| Crystal | Space group | Case | Functional | Calculated energy band gap [eV] |
|---|---|---|---|---|
| Al₇Sb₅As₂ | R3m | -2% biaxial strain in the (0001) plane | HSE06 | 1.27 |